Calculated properties

- Si(111), with one F on each top Si atom, etch step (*Si)3Si• + CHF3(g) → (*Si)3SiF + CHF2(g) (the dangling bond taking F from CHF3), 1.15 nm² cell: RPBE//r2SCAN+rVV10 (remark: not checked against measurements) pre-reaction adsorption energy, negative for a bound state 0.11 eV, ΔE (separated reactants → separated products) -0.19 eV, energy of reaction from the isolated reactants to the adsorbed products, without desorption -0.13 eV, product desorption energy -0.07 eV
- clean Cu(100) slab, etch step HCl(g) → Cl (on 4 Cu) + H (on 2 Cu) (HCl breaking its H-Cl bond), 1.01 nm² cell: RPBE//r2SCAN+rVV10 (remark: not checked against measurements) pre-reaction adsorption energy, negative for a bound state 0.16 eV, reaction energy referenced to the separated reactants -0.79 eV
- α-cristobalite SiO2(101) with 4.9 single silanols per nm², etch step (*O)3Si(CH3) + HCl(g) → (*O)2SiCl(CH3) + *OH (HCl breaking the Si-O back bond), 1.63 nm² cell: HSE06-D3(BJ)//r2SCAN+rVV10 with a CCSD(T) cluster correction (remark: not checked against measurements) pre-reaction adsorption energy (negative = favorable) -0.45 eV, ΔE_rxn from isolated reactants to product 0.28 eV
- clean Al(111) slab, etch step HBr(g) → Br (on 1 Al) + H (on 3 Al) (HBr breaking its H-Br bond), 1.10 nm² cell: RPBE//r2SCAN+rVV10 (remark: not checked against measurements) pre-reaction adsorption energy, negative for a bound state 0.00 eV, reaction energy referenced to the separated reactants -0.74 eV